First-principles data

We ran HSE06 ΔSCF on r2SCAN+rVV10 geometries on a surface O atom (bonded to 3 La, and to Ti of the adsorbate; 1.0 Å below the adsorbate-free surface's top heavy atom) beside the adsorbed product of the step O-H* + TiCl4 → O-TiCl3* + HCl on hydroxylated hexagonal La2O3(0001) surface at a coverage of 10.0 OH nm⁻² (at a coverage of 0.83/nm²) (remark: its lab check passed, but had no case like this; one of several forms of this termination; the surface is metastable, as it has a lower form; the product may have lower forms; a little less sure, as it converged slowly) and found that its core-level O 1s binding energy (from the vacuum level of the adsorbate-free surface, calibrated to one measured line) is 533.54 eV.

When an O atom (bonded to C, and to Mg of the surface; one of 2 alike) of intact adsorbed CoCp(CO)2 on clean MgO(100) surface (at a coverage of 0.71/nm²) is calculated with PBEsol ΔSCF on r2SCAN+rVV10 geometries (remark: its lab check passed, but had no case like this; less sure, as electrons probably drifted into a level that the hole pulls down), the core-level O 1s binding energy (from the vacuum level of the adsorbate-free surface, calibrated to one measured line) is 538.68 eV and the core-level O 1s binding-energy shift (relative to the substrate's own line) is 4.65 eV.

When an O atom (bonded to C, and to Ga of the surface; accepting an H bond from O) of intact adsorbed HCOOH on hydroxylated (010) surface of β-Ga2O3 with OH densities of 5.8 nm⁻² (terminal) and 5.8 nm⁻² (bridging) (at a coverage of 0.73/nm²) is calculated with PBEsol ΔSCF on r2SCAN+rVV10 geometries (remark: its lab check passed, but had no case like this; partly dissociated, with a bond stretched by over 18%; at best metastable, as a reacted form is lower), the core-level O 1s binding energy (from the vacuum level of the adsorbate-free surface, calibrated to one measured line) is 537.81 eV and the core-level O 1s binding-energy shift (relative to the substrate's own line) is 2.04 eV.

We ran r2SCAN ΔSCF on r2SCAN+rVV10 geometries on a surface O atom (bonded to 2 In, and to Si of the adsorbate; level with the adsorbate-free surface's top heavy atom) beside the adsorbed product of the step O-H* + SiH(NMe2)3 → O-SiH(NMe2)2* + HNMe2 on hydroxylated bixbyite In2O3(111), with 3.4 bridging OH per nm² (coverage 0.56 per nm²) (remark: its lab check passed, but had no case like this; the product may have lower forms) and found that its core-level O 1s binding energy (from the vacuum level of the adsorbate-free surface, calibrated to one measured line) is 534.92 eV, its core-level O 1s binding-energy shift (relative to the substrate's own line) is 1.05 eV, its initial-state part of the O 1s shift (relative to the substrate's own line) is 0.26 eV and its final-state (screening) part of the O 1s shift (relative to the substrate's own line) is 0.79 eV.

When an O atom (bonded to H and O, and to Ga of the surface) of intact adsorbed H2O2 on clean In0.5Ga0.5As(110) surface (at a coverage of 0.69/nm²) is calculated with PBEsol ΔSCF on r2SCAN+rVV10 geometries (remark: its lab check passed, but had no case like this; the alloy is an ordered stand-in; at best metastable, as a reacted form is lower; less sure, as electrons probably drifted into a level that the hole pulls down), the core-level O 1s binding energy (from the vacuum level of the adsorbate-free surface, calibrated to one measured line) is 538.49 eV.

We ran HSE06 ΔSCF on r2SCAN+rVV10 geometries on a surface O atom (bonded to 2 Hf; accepting an H bond from N; 0.9 Å below the adsorbate-free surface's top heavy atom) beside reacted Sn(NMe2)4 (turned into C8H25N4Sn (with H from the slab, on Hf and N)) on aminated monoclinic HfO2(001), with 3.8 bridging NH2 and 3.8 bridging OH per nm² (coverage 0.95 per nm²) (remark: its lab check passed, but had no case like this; the surface is metastable, as it has a lower form; other products may be lower) and found that its core-level O 1s binding energy (from the vacuum level of the adsorbate-free surface, calibrated to one measured line) is 533.88 eV and its core-level O 1s binding-energy shift (relative to the substrate's own line) is -0.81 eV.

When a surface O atom (bonded to H and Zn, and to Al of the adsorbate; donating an H bond to O; level with the adsorbate-free surface's top heavy atom) beside the adsorbed product of the step O-H* + AlMe3 → O-AlMe2* + CH4 on hydroxylated ZnO(10-10) surface of wurtzite with 3.0 terminal OH, 3.0 bridging OH and 3.0 H2O molecules per nm² (at a coverage of 0.75/nm²) is calculated with HSE06 ΔSCF on r2SCAN+rVV10 geometries (remark: its lab check passed, but had no case like this; the product may have lower forms), the core-level O 1s binding energy (from the vacuum level of the adsorbate-free surface, calibrated to one measured line) is 536.13 eV and the core-level O 1s binding-energy shift (relative to the substrate's own line) is 1.18 eV.

When a surface O atom (bonded to 3 Al; 3.7 Å below the adsorbate-free surface's top heavy atom) beside intact adsorbed GaEt3 on amorphous Al2O3 surface at a coverage of 7.2 F atoms per nm² (at a coverage of 0.90/nm²) is calculated with HSE06 ΔSCF on r2SCAN+rVV10 geometries (remark: its lab check passed, but had no case like this; one small patch, and a learned potential made the glass; the surface is metastable, as it has a lower form; a bond of the surface opens), the core-level O 1s binding energy (from the vacuum level of the adsorbate-free surface, calibrated to one measured line) is 537.49 eV and the core-level O 1s binding-energy shift (relative to the substrate's own line) is -0.23 eV.

We ran r2SCAN ΔSCF on r2SCAN+rVV10 geometries on a surface O atom (bonded to H and Si, and to Co of the adsorbate; level with the adsorbate-free surface's top heavy atom) beside the adsorbed product of the step O-Co(C5H5)* + H2O2 → O-Co(OOH)* + CpH (earlier: CoCp2 binds at O-H and loses Cp as CpH) on α-cristobalite SiO2(101) slab with single (Q3) silanols at a coverage of 4.9 nm⁻² (at a coverage of 0.61/nm²) (remark: its lab check passed, but had no case like this; the product may have lower forms) and found that its core-level O 1s binding energy (from the vacuum level of the adsorbate-free surface, calibrated to one measured line) is 539.36 eV, its core-level O 1s binding-energy shift (relative to the substrate's own line) is 1.39 eV, its initial-state part of the O 1s shift (relative to the substrate's own line) is 1.11 eV and its final-state (screening) part of the O 1s shift (relative to the substrate's own line) is 0.28 eV.

We ran r2SCAN ΔSCF on r2SCAN+rVV10 geometries on an O atom (bonded to S, and to Zr of the surface) of intact adsorbed MeSO3H on hydroxyl-covered monoclinic ZrO2(-111) with a bridging OH density of 4.5 × 10¹⁴ cm⁻² (at a coverage of 0.75/nm²) (remark: its lab check passed, but had no case like this; at best metastable, as a reacted form is lower; a bond of the surface opens) and found that its core-level O 1s binding energy (from the vacuum level of the adsorbate-free surface, calibrated to one measured line) is 537.14 eV, its core-level O 1s binding-energy shift (relative to the substrate's own line) is 2.48 eV, its initial-state part of the O 1s shift (relative to the substrate's own line) is 1.14 eV and its final-state (screening) part of the O 1s shift (relative to the substrate's own line) is 1.34 eV.

We ran r2SCAN ΔSCF on r2SCAN+rVV10 geometries on an O atom (bonded to H and C) of intact adsorbed HCOOH on bare Pd(111) (coverage 0.95 per nm²) and found that its core-level O 1s binding energy (from the Fermi level, calibrated to one measured line) is 533.12 eV.

We ran HSE06 ΔSCF on r2SCAN+rVV10 geometries on an O atom (bonded to H and C, and to Si of the surface) of intact adsorbed MeOH on non-passivated (11-20) surface of 4H-SiC (at a coverage of 0.93/nm²) (remark: at best metastable, as a reacted form is lower) and found that its core-level O 1s binding energy (from the vacuum level of the adsorbate-free surface, calibrated to one measured line) is 539.22 eV.

We ran HSE06 ΔSCF on r2SCAN+rVV10 geometries on a surface O atom (bonded to 2 Si; 0.9 Å below the adsorbate-free surface's top heavy atom) beside reacted GeCl4 (split into Cl3Ge (on Si) and Cl (on Si)) on Si(100)-(2×1), with one OH and one H on each dimer, and every OH on the same side of the row (coverage 0.85 per nm²) (remark: its lab check passed, but had no case like this; the surface is metastable, as it has a lower form; includes a rearrangement of the slab; other products may be lower) and found that its core-level O 1s binding energy (from the vacuum level of the adsorbate-free surface, calibrated to one measured line) is 535.63 eV.

We ran r2SCAN ΔSCF on r2SCAN+rVV10 geometries on a surface O atom (bonded to 2 Ti; 3.5 Å below the adsorbate-free surface's top heavy atom) beside intact adsorbed acetylacetone (enol) on fluorine-passivated anatase TiO2(101), 5.2 terminal + 5.2 bridging F per nm² (at a coverage of 0.86/nm²) (remark: its lab check passed, but had no case like this; a bond of the surface opens) and found that its core-level O 1s binding energy (from the vacuum level of the adsorbate-free surface, calibrated to one measured line) is 537.00 eV, its core-level O 1s binding-energy shift (relative to the substrate's own line) is -0.34 eV, its initial-state part of the O 1s shift (relative to the substrate's own line) is -0.31 eV and its final-state (screening) part of the O 1s shift (relative to the substrate's own line) is -0.03 eV.

When an O atom (bonded to 2 Zr at 2.02 to 2.20 Å and 1 W at 2.09 Å; 2.4 Å from the defect's centre; 1.8 Å into the orthorhombic Hf0.5Zr0.5O2 from the electrode's outer plane that the polarization points towards) at F on O's site (2.4 Å into the orthorhombic Hf0.5Zr0.5O2 from the electrode's outer plane that the polarization points towards) in a stack of orthorhombic Hf0.5Zr0.5O2 film between (001)-oriented tungsten electrodes, with 6.0 extra oxygen atoms per square nanometer is calculated with PBEsol ΔSCF on r2SCAN geometries (remark: atoms' shifts narrowly missed their lab check; one small model of the interface; the stack has a lower, rebuilt form; the oxide's binding energies are probably too high), the core-level O 1s binding energy (from the Fermi level, calibrated to one measured line) is 530.45 eV.

When an O atom (bonded to 1 Ti at 1.92 Å, 1 Mo at 2.01 Å and 1 Hf at 2.05 Å; bonded to the added Ti; 1.9 Å into the monoclinic HfO2(010) from the electrode's outer plane) at Ti on Hf's site (3.2 Å into the monoclinic HfO2(010) from the electrode's outer plane) in a stack of monoclinic-phase HfO2(010) capacitor with Mo(110) electrodes and 5.6 excess O atoms per nm² is calculated with LAK ΔSCF on r2SCAN geometries (remark: atoms' shifts narrowly missed their lab check; one small model of the interface; the oxide's binding energies are probably too high), the core-level O 1s binding energy (from the Fermi level, calibrated to one measured line) is 529.94 eV.